Calculated properties

| formula | space group | system | theory | remark | result |
|---|---|---|---|---|---|
| Sr-Sn compound Sr5Sn3 | Fmmm | neutral interstitial hydrogen atom (H_{i}), 32-atom simulation cell, Sn-rich chemical potentials | MACE-MPA-0 (machine-learned potential) | - | E_f -0.86 eV |
| B11 TiCu | - | tantalum substitutional on titanium (TaTi), 1 of 16 replaced | DFT (LDA) | - | D(E) averaged from about 0.4 eV below to about 0.4 eV above E_F 0.600 states/eV per atom |
| Mg-In compound MgIn7 | Fm-3m | neutral magnesium antisite on the indium site (MgIn) (next to 12 In), supercell of 32 atoms | DFT (LDA) | doubtful | D(E) averaged from about 0.4 eV below to about 0.4 eV above E_F 0.501 states/eV per atom |
| AgZn4 | Immm | (001) surface, 13.6 Å film | DFT-r2SCAN | - | D(E) averaged from about 0.2 eV below to about 0.2 eV above E_F 0.285 states/eV per atom |
| Mg-Sc-Rh compound Mg3Sc4Rh | P4/mmm | neutral vacant scandium site (VSc) (13-fold site), supercell of 32 atoms | DFT (LDA) | doubtful: a missing or small moment may come from starting with too little spin, or none | M_tot per cell 0.006 μ_B; highest spin magnetic moment among all atomic sites 0.001 μ_B |
| GaAl4P2As3 | Imm2 | (100) surface, 7.9 Å film | MS0 | - | electron affinity χ 4.10 eV |
| HfSnS3Se | P-1 | nitrogen substitutional on sulfur (NS) (site 1 of 3), 1 of 12 replaced | HISS | - | calculated largest eigenvalue gap in the neighborhood of the Fermi level 1.462 eV; calculated electronic gap between occupied and empty levels 1.462 eV; M_tot per cell 1 μ_B; highest spin magnetic moment among all atomic sites 0.824 μ_B |
| HfZr2TaS8 | C2/m | P substituting for S (site 3 of 4), 1 in 16 | rVV10 | - | substitution energy E_sub 2.40 eV |
| Cd3ZnS4 | R3m | In substituting for Zn, 1 in 4 | PET-MAD-S 1.6 (machine-learned potential) | - | substitution energy E_sub 0.65 eV |
| Sc-Au-In compound Sc5Au4In | P4/mmm | (101) facet, film 13.2 angstroms in thickness | DFT (LDA) | - | work function Φ 3.86 eV |
| Hf-Ta-Rh compound Hf3TaRh2 | P4/mmm | (110) facet, film 9.2 angstroms in thickness | DFT-HSE06 | - | calculated energy gap 0.00 eV |
| Pt-Cu compound Pt7Cu5 | P4mm | nickel substitutional on platinum (NiPt) (site 4 of 7), 7.14% Ni-doped | DFT-r2SCAN | - | D(E) averaged from about 0.4 eV below to about 0.4 eV above E_F 0.904 states/eV per atom; spin polarisation near the Fermi level -13.50 %; M_tot per cell 2.926 μ_B; highest spin magnetic moment among all atomic sites 0.987 μ_B |
| Ir3Si | I4/mcm | Rh substituting for Ir (13-fold site), 1 in 24 | DFT-HSE06 | - | D(E) averaged from about 0.4 eV below to about 0.4 eV above E_F 0.393 states/eV per atom |
| hafnium tantalum tungsten carbide Hf2Ta2WC5 | R-3m | molybdenum substitutional on tungsten (MoW), 1 of 4 replaced | DFT-r2SCAN | - | substitution energy E_sub -0.28 eV |
| In2AlAs3 | P-3m1 | (10-10) surface, 16.9 Å film | DFT-PBEsol | - | work function Φ 4.44 eV |
| Ti-Mo-Bi compound Ti4MoBi | C2/m | (010) facet, film 5.1 angstroms in thickness | r2SCAN+SOC | doubtful: it includes the strain energy of another functional's geometry | E_surf 1.90 J/m² |
| TaP (tantalum phosphide) | I41md | manganese substitutional on tantalum (MnTa), 1 of 18 replaced | r2SCANh | doubtful: the moment doesn't fit the electron count, so bands are partly filled on this k-mesh | calculated electronic gap between occupied and empty levels 0.000 eV; M_tot per cell 2.25 μ_B; highest spin magnetic moment among all atomic sites 3.703 μ_B |
| Zr5Sb3Se | P63/mcm | - | BLYP | - | D(E) averaged from about 0.4 eV below to about 0.4 eV above E_F 0.605 states/eV per atom |
| calcium magnesium oxide Ca6Mg2O | Fm-3m | - | MACE-MPA-0 (machine-learned potential) | - | formation energy from the elements -0.65 eV/atom |
| Mo3SnS7Te | P3m1 | vanadium substitutional on molybdenum (site 1 of 3), 1 of 9 replaced | N12 | - | D(E) averaged from about 0.4 eV below to about 0.4 eV above E_F 0.167 states/eV per atom |
| SrLaPt2P2 | P-3m1 | (11-20) surface, 6.2 Å film | DFT-r2SCAN | - | average distance from each atom to its closest neighbor 2.589 Å; height difference between the highest and lowest nuclei in the film 4.262 Å; shortest interatomic distance d_min 2.317 Å |
| Zr7As4 | P-1 | neutral As interstitial, 44-atom cell | DFT-r2SCAN | - | maximum host-atom displacement 0.417 Å |
| SnSi4C3Ge2 | P3m1 | neutral Si-on-Ge antisite (site 2 of 2), 30-atom cell, from the pure elements | DFT-PBEsol | - | E_f -0.23 eV |
| barium indium tin arsenide Ba2InSnAs | P21/m | - | DFT-r2SCAN | - | density ρ 5.059 g/cc; average distance from each atom to its closest neighbor 2.886 Å; a 8.230 Å; b-axis lattice constant 4.772 Å; lattice parameter c 10.18 Å; β (conventional cell) 106.7 degrees |